First-principles data

[r2SCAN+rVV10] α-cristobalite SiO2(101) with 4.9 single silanols per nm², band of the Si-O stretch of OH bonded to Si (mixed with the bend of OH bonded to Si; motion of the slab's own bonds; the higher in wavenumber of 2 such; one mode per cell) at the reacting site before the step O-SiMe3* + SiH2(NEt2)2 → O-SiH2(NEt2)* + SiMe3(NEt2) (earlier: SiMe3(NMe2) binds at O-H and loses NMe2 as HNMe2), 1.6 nm² cell (remark: such values missed their lab check in r2SCAN+rVV10): harmonic normal-mode frequency = 952 cm^-1